DFT results

With r²SCAN with the gap of HSE06, with independent particles, we obtain for InGa3Al4I16 [P2] (gap: HSE06, wavelength: 193, period: 100, width: 30, height: 150) a real part of the film's complex refractive index at 193 nm of 2.11 and a 193 nm k value of the film of 1.26.

With r²SCAN with the gap of HSE06, with independent particles, we obtain for La3SbO3 [Fmmm] (gap: HSE06, wavelength: 193, period: 100, width: 30, height: 150) a real part of the film's complex refractive index at 193 nm of 1.97 and a 193 nm k value of the film of 1.25.

Calculations on ClGaSe [Pnnm] (gap: HSE06, wavelength: 193, period: 100, width: 30, height: 150) with r²SCAN with the gap of HSE06, with independent particles yield a real part of the film's complex refractive index at 193 nm of 2.38 and a 193 nm k value of the film of 1.19.

Calculations on BiPdSbO6 [P312] (gap: HSE06, wavelength: 193, period: 100, width: 30, height: 150) with r²SCAN with the gap of HSE06, with independent particles yield a real part of the film's complex refractive index at 193 nm of 2.02 and a 193 nm k value of the film of 1.39.

With r²SCAN with the gap of VASP's r²SCAN+rVV10, with independent particles, we obtain for GaIn<sub>4</sub>N<sub>5</sub> [P2<sub>1</sub>] (gap: own, wavelength: 193, period: 100, width: 30, height: 150) a real part of the film's complex refractive index at 193 nm of 2.08 and a 193 nm k value of the film of 1.09.

With r²SCAN with the gap of VASP's G0W0@r²SCAN, with independent particles, we obtain for FeGa<sub>2</sub>N<sub>3</sub> [Cmc2<sub>1</sub>] (gap: G0W0, wavelength: 193, period: 100, width: 30, height: 150) a real part of the film's complex refractive index at 193 nm of 2.09 and a 193 nm k value of the film of 0.97.

With r²SCAN with the gap of G0W0@r²SCAN, with independent particles, we obtain for BiScCl6 [R3] (gap: G0W0, wavelength: 193, period: 100, width: 30, height: 150) a real part of the film's complex refractive index at 193 nm of 2.56 and a 193 nm k value of the film of 0.54.

Calculations on Cl<sub>2</sub>OPd<sub>2</sub> [I4<sub>1</sub>/amd] (gap: G0W0, wavelength: 193, period: 100, width: 30, height: 150) with r²SCAN with the gap of G0W0@r²SCAN, with independent particles yield a real part of the film's complex refractive index at 193 nm of 2.00 and a 193 nm k value of the film of 1.25.

With r²SCAN with the gap of HSE06, with independent particles, we obtain for InO<sub>6</sub>Rh<sub>2</sub>Y [Pmc2<sub>1</sub>] (gap: HSE06, wavelength: 193, period: 100, width: 30, height: 150) a real part of the film's complex refractive index at 193 nm of 2.34 and a 193 nm k value of the film of 1.29.

With r²SCAN with the gap of HSE06, with independent particles, we obtain for Ag<sub>4</sub>Ca<sub>3</sub>I<sub>10</sub> [P-1] (gap: HSE06, wavelength: 193, period: 100, width: 30, height: 150) a real part of the film's complex refractive index at 193 nm of 2.28 and a 193 nm k value of the film of 1.03.

Calculations on Rb4Ge2Sb2OS7Br2 [P1] (gap: HSE06, wavelength: 193, period: 100, width: 30, height: 150) with r²SCAN with the gap of HSE06, with independent particles yield a real part of the film's complex refractive index at 193 nm of 2.04 and a 193 nm k value of the film of 1.23.

With r²SCAN, with independent particles, we obtain for ReRu2Al3Ge2 [P4/mmm] (gap: HSE06, wavelength: 193, period: 100, width: 30, height: 150) a real part of the film's complex refractive index at 193 nm of 2.58 and a 193 nm k value of the film of 2.81.

With r²SCAN with the gap of HSE06, with independent particles, we obtain for O<sub>3</sub>SnZr [R-3] (gap: HSE06, wavelength: 193, period: 100, width: 30, height: 150) a real part of the film's complex refractive index at 193 nm of 2.18 and a 193 nm k value of the film of 1.13.

Calculations on Cd<sub>4</sub>I<sub>2</sub>Te<sub>3</sub> [I-4m2] (gap: HSE06, wavelength: 193, period: 100, width: 30, height: 150) with r²SCAN with the gap of HSE06, with independent particles yield a real part of the film's complex refractive index at 193 nm of 1.96 and a 193 nm k value of the film of 1.59.